## gas-phase reaction SiH3(iPr-amd) → SiH3 + iPr-amd, iPr-amd: N,N'-diisopropylacetamidinato
CCSD(T)//PBE0-D3(BJ) results
remark: not checked against measurements
bond dissociation enthalpy at 298 K: 378.8 kJ/mol

## gas-phase reaction ZrEt(NMe2)3 → Zr(NMe2)3 + Et
PBE0-D3(BJ) results
remark: not checked against measurements
bond dissociation enthalpy at 298 K: 271.4 kJ/mol
ΔS(298 K, 1 bar) for the reaction: 179 J/(mol K)

## gas-phase reaction ZrCp2(OH)2 → ZrCp2(OH) + OH
PBE0-D3(BJ) results
remark: not checked against measurements
bond dissociation enthalpy at 298 K: 425.4 kJ/mol
ΔS(298 K, 1 bar) for the reaction: 173 J/(mol K)

## gas-phase reaction SiCl(OiPr)3 → Si(OiPr)3 + Cl
CCSD(T)//PBE0-D3(BJ) results
bond dissociation enthalpy at 298 K: 503.9 kJ/mol

## gas-phase reaction Ru(iPr-amd)2 → Ru(iPr-amd) + iPr-amd, iPr-amd: N,N'-diisopropylacetamidinato
PBE0-D3(BJ) results
remark: not checked against measurements; a ground state's spin is unsure
bond dissociation enthalpy at 298 K: 423.4 kJ/mol
ΔS(298 K, 1 bar) for the reaction: 246 J/(mol K)

## gas-phase reaction SiF3(NiPr2) → SiF3 + NiPr2
PBE0-D3(BJ) results
remark: not checked against measurements
bond dissociation enthalpy at 298 K: 417.2 kJ/mol
ΔS(298 K, 1 bar) for the reaction: 192 J/(mol K)

## gas-phase reaction InCl3(PMe3) → InCl3 + PMe3
ωB97M(2)//PBE0-D3(BJ) results
remark: this method missed its lab check
bond dissociation enthalpy at 298 K: 142.4 kJ/mol

## gas-phase reaction TaCl2(NH2)3 → TaCl(NH2)3 + Cl
PBE0-D3(BJ) results
bond dissociation enthalpy at 298 K: 409.9 kJ/mol
ΔS(298 K, 1 bar) for the reaction: 155 J/(mol K)

## the gas-phase reaction Ga(NMe2)(OiPr)2 → Ga(OiPr)2 + NMe2
r2SCAN-D4//PBE0-D3(BJ) results
remark: not checked against measurements
bond dissociation enthalpy at 298 K: 271.5 kJ/mol

## the gas-phase reaction Ti(OMe)4(AsH3) → Ti(OMe)4 + AsH3
PBE0-D3(BJ) results
remark: not checked against measurements; a ligand is only loosely held
bond dissociation enthalpy at 298 K: 11.6 kJ/mol
ΔS(298 K, 1 bar) for the reaction: 113 J/(mol K)

## gas-phase reaction NbF5(NHMe2) → NbF5 + HNMe2
r2SCAN-D4//PBE0-D3(BJ) results
remark: not checked against measurements
bond dissociation enthalpy at 298 K: 129.6 kJ/mol

## gas-phase reaction MoO(OEt)4 → MoO(OEt)3 + OEt
PBE0-D3(BJ) results
remark: not checked against measurements
bond dissociation enthalpy at 298 K: 258.6 kJ/mol
ΔS(298 K, 1 bar) for the reaction: 223 J/(mol K)

## the gas-phase reaction Ti(NEtMe)(OMe)3 → Ti(OMe)3 + NEtMe
ωB97M-V//PBE0-D3(BJ) in PySCF results
remark: not checked against measurements; unsure, as CCSD(T) disagrees
bond dissociation enthalpy at 298 K: 270.3 kJ/mol

## gas-phase reaction Cu(C5Me5)2 → Cu(C5Me5) + C5Me5
ωB97M-V//PBE0-D3(BJ) results
remark: not checked against measurements; the functionals disagree widely
bond dissociation enthalpy at 298 K: 201.9 kJ/mol
Gibbs free energy of reaction at 298 K and 1 bar: 148 kJ/mol
Gibbs free energy of reaction at 500 K and 1 bar: 108 kJ/mol
Gibbs free energy of reaction at 700 K and 1 bar: 67 kJ/mol

## gas-phase reaction ZrCl4(AsH3) → ZrCl4 + AsH3
ωB97M-V//PBE0-D3(BJ) results
remark: not checked against measurements
bond dissociation enthalpy at 298 K: 28.5 kJ/mol
Gibbs free energy of reaction at 298 K and 1 bar: -11 kJ/mol
Gibbs free energy of reaction at 500 K and 1 bar: -39 kJ/mol
Gibbs free energy of reaction at 700 K and 1 bar: -67 kJ/mol

## gas-phase reaction YCp2(OSiMe3) → YCp2 + OSiMe3
ωB97M(2)//PBE0-D3(BJ) results
remark: not checked against measurements
bond dissociation enthalpy at 298 K: 557.7 kJ/mol

## gas-phase reaction SrCp2 → SrCp + Cp
PBE0-D3(BJ) results
remark: not checked against measurements
bond dissociation enthalpy at 298 K: 364.1 kJ/mol
ΔS(298 K, 1 bar) for the reaction: 173 J/(mol K)

## gas-phase reaction As(OEt)3 → As(OEt)2 + OEt
ωB97M-V//PBE0-D3(BJ) results
remark: not checked against measurements
bond dissociation enthalpy at 298 K: 319.0 kJ/mol
Gibbs free energy of reaction at 298 K and 1 bar: 260 kJ/mol
Gibbs free energy of reaction at 500 K and 1 bar: 217 kJ/mol
Gibbs free energy of reaction at 700 K and 1 bar: 174 kJ/mol

## gas-phase reaction MoCl5(OMe2) → MoCl5 + Me2O
ωB97M-V//PBE0-D3(BJ) in PySCF results
remark: this method missed its lab check
bond dissociation enthalpy at 298 K: 66.3 kJ/mol

## gas-phase reaction Cr(hfac)3 → Cr(hfac)2 + hfac, hfac: hexafluoroacetylacetonato
r2SCAN-D4//PBE0-D3(BJ) results
remark: not checked against measurements
bond dissociation enthalpy at 298 K: 365.3 kJ/mol

## the gas-phase reaction TiF3 → TiF2 + F
ωB97M-V//PBE0-D3(BJ) results
bond dissociation enthalpy at 298 K: 609.6 kJ/mol
Gibbs free energy of reaction at 298 K and 1 bar: 569 kJ/mol
Gibbs free energy of reaction at 500 K and 1 bar: 541 kJ/mol
Gibbs free energy of reaction at 700 K and 1 bar: 513 kJ/mol

## gas-phase reaction SiH3F → SiH2F + H
ωB97M-V//PBE0-D3(BJ) results
bond dissociation enthalpy at 298 K: 395.2 kJ/mol
Gibbs free energy of reaction at 298 K and 1 bar: 358 kJ/mol
Gibbs free energy of reaction at 500 K and 1 bar: 331 kJ/mol
Gibbs free energy of reaction at 700 K and 1 bar: 304 kJ/mol

## the gas-phase reaction CuCp(PH3) → CuCp + PH3
r2SCAN-D4//PBE0-D3(BJ) results
remark: this method missed its lab check
bond dissociation enthalpy at 298 K: 213.2 kJ/mol

## gas-phase reaction InH2(iPr) → InH2 + iPr
ωB97M(2)//PBE0-D3(BJ) results
remark: not checked against measurements
bond dissociation enthalpy at 298 K: 233.3 kJ/mol